DFT results

| compound | system | method | remark | effective correlation energy U (charge -1) [eV] |
|---|---|---|---|---|
| interstitial O near the interface of SiO2 on the polar faces of 4H-SiC (model 3) | 2.8 Å into the amorphous SiO2 from interface 1, the Si face, (0001), of 4H-SiC against SiO2, bonded to 2 Si at charge 0, bonded to 2 Si at charge -2 | HSE06 hybrid DFT | one site in one model; the defect moves or rebonds away from this site; this method missed its lab check | 0.62 |